Calculated properties

crystal	space group	method	remark	result
La2CuSbS5	Ima2	r²SCAN	-	copper electric field gradient (Vzz) -4.60 ×10²¹ V/m²; Cu quadrupolar asymmetry parameter ηQ 0.07; magnitude of CQ(Cu) 24.5 MHz; highest nuclear quadrupole resonance frequency of copper 12.3 MHz; antimony electric field gradient (Vzz) -23.2 ×10²¹ V/m²; Sb quadrupolar asymmetry parameter ηQ 0.20
Zr₃Zn₂	P4/mmm	r²SCAN	-	average interband ε₂ between 800 and 2500 nm 37
Ba2Pd4Sb3P	P-4m2	r²SCAN	-	barium electric field gradient (Vzz) 0.66 ×10²¹ V/m²; Ba quadrupolar asymmetry parameter ηQ 0.17; magnitude of CQ(Ba) 3.77 MHz; highest nuclear quadrupole resonance frequency of barium 1.89 MHz; phosphorus electric field gradient (Vzz) -5.74 ×10²¹ V/m²; P quadrupolar asymmetry parameter ηQ 0.00
Y₃MgCu₈	R3m	r²SCAN	-	formation energy -0.17 eV/atom
MgZr2Pd2	P4/mbm	r²SCAN	-	real part of the dielectric function at 633 nm 1.1; imaginary part of the dielectric constant at a wavelength of 633 nm 21
Ba₃Au₂As₄	C2/m	r2SCAN+rVV10	-	rigidity modulus 27.5 GPa; Young's modulus 70.2 GPa; transverse contraction ratio 0.28; D_calc 7.35 g/cm³; bulk modulus (K) 50.6 GPa; universal anisotropy index A^U 0.53
NiSb(PO₄)₂	P2₁/m	r2SCAN+U	-	Ni 3d orbital occupancy per atom 8.2; centre of gravity of the occupied Ni 3d states with respect to the top of the valence band -4.05 eV; Sb 5s orbital occupancy per atom 1.4; centre of gravity of the occupied Sb 5s states with respect to the top of the valence band -7.82 eV; Sb 5p orbital occupancy per atom 1.2; centre of gravity of the occupied Sb 5p states with respect to the top of the valence band -7.01 eV
Y₂ZrNbN₄	P2/m	r²SCAN	-	zirconium electric field gradient (Vzz) -0.85 ×10²¹ V/m²; Zr quadrupolar asymmetry parameter ηQ 0.37; magnitude of CQ(Zr) 3.61 MHz; highest nuclear quadrupole resonance frequency of zirconium 1.05 MHz; niobium electric field gradient (Vzz) -1.80 ×10²¹ V/m²; Nb quadrupolar asymmetry parameter ηQ 0.87
K₂SrCdSb₂	Pmc2₁	r2SCAN+rVV10	-	splitting of the top two valence bands 0.00 eV
LiAg₂SbSe₄	I-4	r2SCAN+rVV10	-	average volume per atom 26.2 Å³ per atom
YScGa₃	Cmcm	r²SCAN	-	g(EF) 0.44 per eV per atom
Y₃Pt₇Au₂	R-3m	r²SCAN	metallic, and in good metals electrons carry most of the heat	Pugh's ductility index (B/G) 3.29; vl 4.06 km s⁻¹; transverse sound velocity 1.89 km s⁻¹; mean sound speed 2.12 km s⁻¹; Debye characteristic temperature 238 K; minimum lattice thermal conductivity κ_min 0.62 W/m-K
AgSn	Cmcm	r²SCAN	-	worst-axis ρ0λ 11.5 ×10⁻¹⁶ Ω m²
Pt₂NiGa	P4/mmm	r²SCAN	-	μ_0M_s 0.19 T; spin polarization ratio at the Fermi level -52 %
C₁₆H₁₈CuO₁₀	P-1	r2SCAN+rVV10	-	effective valence band density of states (300 K) 8.8e+20 per cm³; splitting between the top valence band and the next same-spin band 0.59 eV; E_VBM − E_VBM(opposite spin) 0.27 eV
Sr₅Ca₄	I4/mmm	r²SCAN	-	μ_0M_s 0.022 T; spin polarization ratio at the Fermi level -12 %